Calculated properties

crystal & case & method & remark & result \\
\hline
gaseous Si(CF3)Cl⁺ & doublet, cation of: chloro(trifluoromethyl)silicon & ωB97X-D3(BJ) & - & net atomic charge of silicon in the Hirshfeld scheme 0.67 e; Hirshfeld charge q(CF₃) 0.19 e; net atomic charge of chlorine in the Hirshfeld scheme 0.14 e; Hirshfeld spin density on Si 0.55; spin population on CF₃ (Hirshfeld) 0.35; Hirshfeld spin density on Cl 0.10 \\
gaseous Si(iBu)F3⁻ & doublet, anion of: trifluoro(isobutyl)silane & ωB97X-D3(BJ) & the ion is at best metastable & net atomic charge of silicon in the Hirshfeld scheme 0.17 e; Hirshfeld charge on the isobutyl ligand -0.29 e; least positive Hirshfeld partial charge among the fluorine atoms -0.31 e; most positive fluorine Hirshfeld atomic charge -0.27 e; Hirshfeld spin density on Si 0.69; Hirshfeld spin population on the isobutyl ligand 0.07 \\
gaseous SiHF2⁻ & singlet, anion of: difluorosilyl radical & ωB97X-D3(BJ) & - & net atomic charge of silicon in the Hirshfeld scheme -0.18 e; net atomic charge of hydrogen in the Hirshfeld scheme -0.19 e; Hirshfeld atomic charge of each F -0.32 e \\
gaseous Si(CH2Ph)Cl3 & name: (benzyl)trichlorosilane & ωB97X-D3(BJ) & - & net atomic charge of silicon in the Hirshfeld scheme 0.36 e; Hirshfeld charge on the benzyl ligand -0.03 e; Hirshfeld atomic charge of each Cl -0.11 e \\
gaseous SiMe2(OH)2⁺ & doublet, cation of: dihydroxydimethylsilane & ωB97X-D3(BJ) & - & net atomic charge of silicon in the Hirshfeld scheme 0.63 e; least positive partial charge on a single methyl ligand from Hirshfeld population analysis 0.11 e; max. Hirshfeld charge on one Me ligand 0.32 e; sum of the O and H Hirshfeld charges in each hydroxo ligand -0.04 e; Hirshfeld spin density on Si 0.14; lowest integrated Hirshfeld spin density on a single CH3 ligand 0.10 \\
gaseous SiCl3(dmp) & name: trichloro(3-dimethylaminopropyl)silane & ωB97X-D3(BJ) & - & net atomic charge of silicon in the Hirshfeld scheme 0.35 e; least positive Hirshfeld partial charge among the chlorine atoms -0.15 e; most positive chlorine Hirshfeld atomic charge -0.10 e; Hirshfeld charge on the 3-dimethylaminopropyl ligand 0.01 e \\
gaseous SiH2Ph & name: dihydrido(phenyl)silicon & ωB97X-D3(BJ) & - & net atomic charge of silicon in the Hirshfeld scheme 0.22 e; Hirshfeld charge q per single-atom H ligand on the central Si -0.07 e; Hirshfeld charge on the phenyl ligand -0.07 e; Hirshfeld spin density on Si 0.78; Hirshfeld spin density on each terminal H of the central Si atom 0.04; Hirshfeld spin population on the phenyl ligand 0.14 \\
gaseous Si(GeH3)F3⁻ & doublet, anion of: trifluoro(germyl)silane & ωB97X-D3(BJ) & - & net atomic charge of silicon in the Hirshfeld scheme 0.20 e; Hirshfeld charge on the germyl ligand -0.39 e; least positive Hirshfeld partial charge among the fluorine atoms -0.29 e; most positive fluorine Hirshfeld atomic charge -0.26 e; Hirshfeld spin density on Si 0.46; Hirshfeld spin population on the germyl ligand 0.43 \\
gaseous Si(iBu)Cl3⁺ & doublet, cation of: trichloro(isobutyl)silane & ωB97X-D3(BJ) & - & net atomic charge of silicon in the Hirshfeld scheme 0.42 e; Hirshfeld charge on the isobutyl ligand 0.51 e; Hirshfeld atomic charge of each Cl 0.02 e; Hirshfeld spin density on Si 0.14; Hirshfeld spin population on the isobutyl ligand 0.68; Hirshfeld spin on each Cl 0.06 \\
gaseous SiEtF3⁻ & doublet, anion of: ethyltrifluorosilane & ωB97X-D3(BJ) & the ion is at best metastable & net atomic charge of silicon in the Hirshfeld scheme 0.17 e; q_Hirshfeld(Et) -0.26 e; least positive Hirshfeld partial charge among the fluorine atoms -0.31 e; most positive fluorine Hirshfeld atomic charge -0.28 e; Hirshfeld spin density on Si 0.68; Hirshfeld spin pop. on Et 0.09 \\
gaseous Si(iPr)Cl2⁺ & singlet, cation of: dichloro(isopropyl)silicon & ωB97X-D3(BJ) & - & net atomic charge of silicon in the Hirshfeld scheme 0.62 e; total Hirshfeld charge of the CH(CH₃)₂ moiety 0.22 e; Hirshfeld atomic charge of each Cl 0.08 e \\
gaseous SiCl3(NEtMe) & name: trichloro(ethylmethylamino)silane & ωB97X-D3(BJ) & - & net atomic charge of silicon in the Hirshfeld scheme 0.38 e; least positive Hirshfeld partial charge among the chlorine atoms -0.13 e; most positive chlorine Hirshfeld atomic charge -0.10 e; Hirshfeld partial charge on the ethylmethylamino group -0.04 e \\